crystal & symmetry & case & theory & result \\
\hline
rock-salt LiH & - & - & DFT-HSE06 & calculated largest gap near EF 4.013 eV; calculated highest occupied to lowest unoccupied eigenvalue gap 4.013 eV \\
CrSBr & Pmmn & freestanding sheet, 2 layers & rev-vdW-DF2 & IP 5.89 eV \\